First-principles data

* Tl3CdLi8 (Cm): the Boltzmann equation for a metal (on r2SCAN's electron-phonon coupling, with PBEsol's spin-orbit correction) mean free path of electrons at 300 K in r2SCAN, with any correction for spin-orbit coupling 6.1 nm, phonon-limited resistivity at 300 K in r2SCAN, with any correction for spin-orbit coupling 29.18 μΩ cm, resistivity at 300 K of a square wire 8 nm wide in r2SCAN, with any correction for spin-orbit coupling 34.5 μΩ cm, Drude lifetime of the electrons at 300 K in r2SCAN, with any correction for spin-orbit coupling 7.7 fs, ratio of the highest to the lowest resistivity by direction 2.24, phonon-limited resistivity at 300 K along the best direction 21.33 μΩ cm
* HfNi2B2 (I4/mmm): the Boltzmann equation for a metal (on r2SCAN's electron-phonon coupling, with PBEsol's spin-orbit correction) mean free path of electrons at 300 K in r2SCAN, with any correction for spin-orbit coupling 9.3 nm, phonon-limited resistivity at 300 K in r2SCAN, with any correction for spin-orbit coupling 13.52 μΩ cm, resistivity at 300 K of a square wire 8 nm wide in r2SCAN, with any correction for spin-orbit coupling 15.3 μΩ cm, Drude lifetime of the electrons at 300 K in r2SCAN, with any correction for spin-orbit coupling 15.5 fs, ratio of the highest to the lowest resistivity by direction 2.69, phonon-limited resistivity at 300 K along the best direction 7.86 μΩ cm
* Mo (Im-3m): phonons alone in r2SCAN, at 300 K mean free path of electrons at 300 K in r2SCAN, with any correction for spin-orbit coupling 13.1 nm, phonon-limited resistivity at 300 K in r2SCAN, with any correction for spin-orbit coupling 5.46 μΩ cm
* Zn2La4O (I4/mmm): phonons alone in r2SCAN, at 300 K mean free path of electrons at 300 K in r2SCAN, with any correction for spin-orbit coupling 6.8 nm, phonon-limited resistivity at 300 K 52.70 μΩ cm